Simulation summary

formula  space group  case  theory  remark  result
intermetallic Sr5Pd2In  Fmmm  Ba_Sr defect (3-fold site), sublattice concentration 1/20  PET-OMAD-S (machine-learned potential)  -  substitution energy 0.1 eV
intermetallic Pt7Cu4  P-1  neutral V_Cu defect (site 1 of 2), supercell of 33 atoms  r²SCAN  -  mean outward shift of the defect site's first shell of neighbours -0.021 Å; largest shift of a host atom 0.047 Å
intermetallic Ti2NbAl3  Cmmm  In_Al defect (next to 4 Al, 2 Nb and 6 Ti), sublattice concentration 1/18  AM05  doubtful: it includes the strain energy of another functional's geometry  substitution energy 0.6 eV
Sr5Si2Bi  I4/mcm  neutral Bi vacancy, 32-atom cell  PBEsol  doubtful: it relaxed to a cell whose proportions differ from the given one's by over 8%  density of states within about 0.4 eV of the Fermi level 0.427 states/eV per atom